Q: What does r2SCAN+rVV10 give for the reaction Ge-H* + SiH(NMe2)3 → Ge-NMe2* + SiH2(NMe2)2 (ligand's swap with surface hydrogen) on Ge(100)-(2×1), with one H on each dimer atom (1.28 nm² cell)?
A: The interatomic distance of the newly created Ge-N bond in the reaction product is 1.86 Å.